Calculated properties

crystal  space group  case  theory  remark  result
K2NaBi  P63/mmc  (10-10) surface, 4.9 Å film  r2SCAN+SOC  doubtful: it includes the strain energy of another functional's geometry  surface formation energy 0.28 J m⁻²
trigonal Hg$_{5}$ZnS$_{3}$Se$_{3}$  P3m1, No. 156  antimony-for-selenium substitution ($\mathrm{Sb_{Se}}$) (site 1 of 3), 1 of 9 replaced  DFT-r2SCAN  -  calculated E$_{gap}$ (HOMO-LUMO) 0.000 eV